Calculated properties

With DFT-PBE, we obtain for AsCaCdI (Pmm2) (on the lattice of CaMgAsI) a lowest optical phonon at the zone centre (negative if imaginary) of 18.70 cm⁻¹. With DFT-PBE, we obtain for GeHfO<sub>6</sub>Si (P2) (remark: doubtful) a hole mass (harmonic mean over directions) of 2.641 m_e. With LAK, we obtain for Nb<sub>5</sub>Si<sub>3</sub> (P6<sub>3</sub>/mcm) a density of states within about 0.4 eV of the Fermi level of 0.600 states/eV per atom. With PBE+D4, we obtain for InGaN2 (P3m1) a shear modulus (Hill average) of 69.08 GPa, a Young's modulus (Hill average) of 179.2 GPa, an elastic constant C11 of 240.2 GPa, an elastic constant C12 of 101.3 GPa and an elastic constant C13 of 87.61 GPa.